crystal; symmetry; case; method; remark; result
NbSe2 (niobium diselenide); -; freestanding sheet, +1% uniaxial strain in its plane, at right angles to a shortest lattice vector; GFN1-xTB (tight binding); -; "density of states within about 0.2 eV of the Fermi energy 1.163 states/eV per atom; strain energy -20.15 meV atom⁻¹; uniaxial membrane stress (negative in compression) -1.321 N/m"
monoclinic ordered Hf0.25Ti0.75Si0.75Ge0.25; Pm; -; DFT-PBE; -; density of states within about 0.2 eV of the Fermi energy 0.284 states/eV per atom
monoclinic Ni2CoIrSi4; Pm; -3% biaxial strain in the (001) plane; DFT-r2SCAN; -; density of states within about 0.2 eV of the Fermi energy 0.326 states/eV per atom
hexagonal PdYCd; P-62m; -; DFT-r2SCAN; -; density of states within about 0.2 eV of the Fermi energy 0.702 states/eV per atom
TiSi2-type titanium digermanide; -; -2.25% biaxial strain in the (001) plane; DFT-PBEsol; -; "density of states within about 0.2 eV of the Fermi energy 0.371 states/eV per atom; strain energy 14.56 meV atom⁻¹; average of the two in-plane principal stresses (tension taken as positive) -6.491 GPa"
LiCrRu2; Fm-3m; -; DFT-r2SCAN; -; "density of states within about 0.2 eV of the Fermi energy 0.771 states/eV per atom; mean magnitude of the group velocity on the Fermi surface 3.706 10⁵ m/s"
orthorhombic CuInO; Cmme; at 1.5 GPa; r²SCAN+D3(BJ); doubtful; density of states within about 0.2 eV of the Fermi energy 0.111 states/eV per atom
hexagonal Al3Cd; P-6m2; -; DFT-PBEsol; doubtful; "density of states within about 0.2 eV of the Fermi energy 0.309 states/eV per atom; mean magnitude of the group velocity on the Fermi surface 10.86 10⁵ m/s"